(0001) face of hexagonal-phase La2O3 after hydroxylation, with OH at an areal density of 10.0 nm⁻², C atom (in C2H5Al; bonded to 2 H, C and Al) of the adsorbed product of the step O-H* + O-AlEt2* → (O)2AlEt* + C2H6 (earlier: AlEt3 monomer binds at O-H and loses Et as C2H6), coverage 0.83 per nm² by HSE06 ΔSCF on r2SCAN+rVV10 geometries (remark: not checked against measurements; one of several forms of this termination; the surface is metastable, as it has a lower form; the product may have lower forms; a little less sure, as it converged slowly) → core-level C 1s binding-energy shift (relative to C bonded to 2 H, C and Al in gaseous AlEt3) -2.07 eV
α-cristobalite SiO2(101) surface with 2.4 OSi(CH3)3 and 2.4 OH groups per nm², C atom (in a molecule with no bond to the surface; bonded to 2 H, C and Si) of intact adsorbed Si(nPr)(OMe)3, coverage 0.61 per nm² by r2SCAN ΔSCF on r2SCAN+rVV10 geometries (remark: not checked against measurements; one of several forms of this termination) → core-level C 1s binding-energy shift (relative to C bonded to 2 H, C and Si in gaseous Si(nPr)(OMe)3) -0.31 eV, initial-state part of the C 1s shift (relative to C bonded to 2 H, C and Si in gaseous Si(nPr)(OMe)3) 0.35 eV, final-state (screening) part of the C 1s shift (relative to C bonded to 2 H, C and Si in gaseous Si(nPr)(OMe)3) -0.66 eV
bare (100) face of TiN, C atom (in C2H5; bonded to 2 H and C, and to Ti of the surface) of the adsorbed product of the step GaEt3 → GaEt2* + Et*, coverage 0.86 per nm² by r2SCAN ΔSCF on r2SCAN+rVV10 geometries (remark: not checked against measurements; the product may have lower forms) → core-level C 1s binding-energy shift (relative to C bonded to 3 H and C in gaseous GaEt3, after adding the adsorbate-free surface's work function) -4.32 eV, initial-state part of the C 1s shift (relative to C bonded to 3 H and C in gaseous GaEt3, after adding the adsorbate-free surface's work function) -1.40 eV, final-state (screening) part of the C 1s shift (relative to C bonded to 3 H and C in gaseous GaEt3, after adding the adsorbate-free surface's work function) -2.92 eV
Si(100)-(2×1):F with F–Si–Si–F dimers, C atom (in C9H17HfN2; bonded to 3 H and N; one of 4 alike) of reacted HfCp(NMe2)3 (split into C9H17FHfN2 (with F from the slab, with no bond to the surface) and C2H6N (on Si)), coverage 0.85 per nm² by HSE06 ΔSCF on r2SCAN+rVV10 geometries (remark: not checked against measurements; other products may be lower) → core-level C 1s binding-energy shift (relative to C bonded to 3 H and N in gaseous HfCp(NMe2)3) 0.45 eV
Ru(0001) with a quarter monolayer of atomic oxygen adsorbed at hcp hollows in a (2×2) arrangement, C atom (in C2H6N; bonded to 3 H and N; C-N 1.46 Å) of the adsorbed product of the step Ti(NMe2)4 → Ti(NMe2)3* + NMe2*, coverage 0.99 per nm² by RPBE ΔSCF on r2SCAN+rVV10 geometries (remark: not checked against measurements; the product may have lower forms) → core-level C 1s binding-energy shift (relative to C bonded to 3 H and N in gaseous Ti(NMe2)4, a mean over 8 such atoms, after adding the adsorbate-free surface's work function) -0.26 eV
pristine monoclinic ZrO2(-111), C atom (bonded to H, 2 C and Zr; one of 5 alike) of intact adsorbed ZrCp(NMe2)3, coverage 0.75 per nm² by r2SCAN ΔSCF on r2SCAN+rVV10 geometries (remark: not checked against measurements) → core-level C 1s binding-energy shift (relative to C bonded to H, 2 C and Zr in gaseous ZrCp(NMe2)3) 0.27 eV, initial-state part of the C 1s shift (relative to C bonded to H, 2 C and Zr in gaseous ZrCp(NMe2)3) 1.21 eV, final-state (screening) part of the C 1s shift (relative to C bonded to H, 2 C and Zr in gaseous ZrCp(NMe2)3) -0.94 eV
hydroxylated α-Al2O3(0001), with 15.3 bridging OH per nm², C atom (in a molecule with no bond to the surface; bonded to 3 H and C; one of 2 alike) of intact adsorbed SiMe3(NEt2), coverage 0.73 per nm² by r2SCAN ΔSCF on r2SCAN+rVV10 geometries (remark: not checked against measurements) → core-level C 1s binding-energy shift (relative to C bonded to 3 H and C in gaseous SiMe3(NEt2)) -0.61 eV, initial-state part of the C 1s shift (relative to C bonded to 3 H and C in gaseous SiMe3(NEt2)) 0.07 eV, final-state (screening) part of the C 1s shift (relative to C bonded to 3 H and C in gaseous SiMe3(NEt2)) -0.68 eV
β-Si3N4 (0001) facet functionalized with OH at 6.0/nm² and NH at 6.0/nm², C atom (in C16H40N4Ta, which has no bond to the surface; bonded to N and 3 C) of reacted Ta(NtBu)(NEt2)3 (turned into C16H40N4Ta (with H from the slab, with no bond to the surface)), coverage 0.67 per nm² by r2SCAN ΔSCF on r2SCAN+rVV10 geometries (remark: not checked against measurements; the surface is metastable, as it has a lower form; other products may be lower) → core-level C 1s binding-energy shift (relative to C bonded to N and 3 C in gaseous Ta(NtBu)(NEt2)3) 1.15 eV, initial-state part of the C 1s shift (relative to C bonded to N and 3 C in gaseous Ta(NtBu)(NEt2)3) 1.69 eV, final-state (screening) part of the C 1s shift (relative to C bonded to N and 3 C in gaseous Ta(NtBu)(NEt2)3) -0.54 eV
Si0.5Ge0.5(100)-(2×1), with one H on each dimer atom, C atom (in C9H21O3Ti; bonded to 3 H and C; one of 6 alike) of the adsorbed product of the step Si-H* + Ti(OiPr)4 → Si-Ti(OiPr)3* + iPrOH, coverage 0.82 per nm² by PBEsol ΔSCF on r2SCAN+rVV10 geometries (remark: not checked against measurements; one random arrangement of the alloy; the product may have lower forms) → core-level C 1s binding-energy shift (relative to C bonded to 3 H and C in gaseous Ti(OiPr)4) -0.32 eV
clean Cu(111), C atom (bonded to N and 3 C; one of 2 alike) of intact adsorbed SiH2(NHtBu)2, coverage 0.67 per nm² by RPBE ΔSCF on r2SCAN+rVV10 geometries (remark: not checked against measurements; a charge-transfer final state, so the main line may lie higher) → core-level C 1s binding-energy shift (relative to C bonded to N and 3 C in gaseous SiH2(NHtBu)2, after adding the adsorbate-free surface's work function) -0.35 eV
aminated (001) surface of monoclinic HfO2 with 3.8 bridging NH2 and 3.8 bridging OH groups per nm², C atom (bonded to 3 H and C; C-C 1.48 Å) of intact adsorbed acetylacetone (enol), coverage 0.95 per nm² by HSE06 ΔSCF on r2SCAN+rVV10 geometries (remark: not checked against measurements; the surface is metastable, as it has a lower form; at best metastable, as a reacted form is lower) → core-level C 1s binding-energy shift (relative to C bonded to 3 H and C in gaseous Hacac, 1.49 Å from its heavy neighbour) -0.15 eV
gaseous ethanol (EtOH), C atom (bonded to 2 H, O and C), isolated molecule by all-electron r2SCAN ΔSCF on r2SCAN+rVV10 geometries → core-level C 1s binding-energy shift (relative to C bonded to 4 H in gaseous CH4) 1.47 eV